At the DFT (PBE) level, Ni₅Au₂ in C2/m, no. 12 shows a lattice parameter a of 8.378 Å, a cell parameter along the b axis of 3.661 Å, a unit-cell parameter c of 5.965 Å, a ρ of 12.61 g/cm^3, a nearest-neighbor distance averaged over all atoms of 2.592 Å and an interaxial angle β in the conventional cell of 98.37 deg.

At the PBE+U level, ScMn3B4O12 in R32 shows a lattice parameter a of 9.568 Å and a unit-cell parameter c of 7.674 Å.

According to DFT (PBE), KLaTi₂O₆ in Pmm2, no. 25 (uniaxial strain ε = +1.2% along [001]) has a lattice parameter a of 3.919 Å, a cell parameter along the b axis of 7.836 Å, a unit-cell parameter c of 4.049 Å, a ρ of 4.937 g/cm^3, a nearest-neighbor distance averaged over all atoms of 2.059 Å and a d_min(Ti–first shell) of 1.845 Å.

According to DFT (PBEsol), CdHgSTe in P3m1, no. 156 (+1% equibiaxial strain in (0001)) has a lattice parameter a of 4.416 Å, a unit-cell parameter c of 7.113 Å, a ρ of 6.532 g/cm^3, a nearest-neighbor distance averaged over all atoms of 2.613 Å, a d_min(Te–first shell) of 2.770 Å and a d_max from Te to its first coordination shell of 2.811 Å.

According to DFT (PBE), Cs₂SnClI₅ in I4mm, no. 107 has a lattice parameter a of 8.450 Å, a unit-cell parameter c of 11.83 Å, a ρ of 4.147 g/cm^3, a nearest-neighbor distance averaged over all atoms of 3.099 Å, a d_min(Cs–first shell) of 4.184 Å and a d_max from Cs to its first coordination shell of 4.247 Å.

At the DFT (PBEsol) level, tetragonal Nb₄N₃ (-1.2% equibiaxial strain in (001)) shows a lattice parameter a of 4.300 Å, a unit-cell parameter c of 8.616 Å, a ρ of 8.623 g/cm^3, a nearest-neighbor distance averaged over all atoms of 2.150 Å, a d_min(N–first shell) of 2.150 Å and a d_max from N to its first coordination shell of 2.170 Å. Experimentally, unstrained Nb4N3 (γ, I4/mmm) has a = 4.386, c = 8.683 Å. Experimentally, unstrained NbN0.75 (alloy, γ, I4/mmm) has a density of 8.32 g/cm³ (pycnometric).

At the PBE+U level, Ca₅Cr₂BiO₁₀ in I4/mmm, no. 139 shows a lattice parameter a of 5.260 Å and a unit-cell parameter c of 17.17 Å.

At the DFT (PBE) level, Sn₃Si₃C₄Ge₂ in P3m1, no. 156 shows a lattice parameter a of 3.351 Å, a unit-cell parameter c of 20.67 Å, a ρ of 5.236 g/cm^3, a nearest-neighbor distance averaged over all atoms of 2.151 Å, a d_min(Sn–first shell) of 2.117 Å and a d_max from Sn to its first coordination shell of 3.351 Å.